alpha-Al₂O₃ (R3̄c), Os(Al) defect, charge 0, spin 1/2, about C3 symmetry, nucleus: Al with 6 O at 1.84 to 2.03 Å, 2.69 Å from the atom with the most spin by DFT-HSE06 (remark: the isotropic part lacks core polarization) -> principal ²⁷Al hyperfine value (smallest in size) -0.42 MHz, principal ²⁷Al hyperfine value (middle in size) -2.71 MHz, principal ²⁷Al hyperfine value (largest in size) -2.71 MHz
AlN, Zr(Al)-O(N) associate, charge +1, spin 1/2, about Cs symmetry, nucleus: Al with 4 N at 1.86 to 1.90 Å, 3.19 Å from the atom with the most spin, mean of 2 alike by DFT-HSE06 (remark: the isotropic part lacks core polarization) -> principal ²⁷Al hyperfine value (smallest in size) 13.6 MHz, principal ²⁷Al hyperfine value (middle in size) 14.2 MHz, principal ²⁷Al hyperfine value (largest in size) 17.5 MHz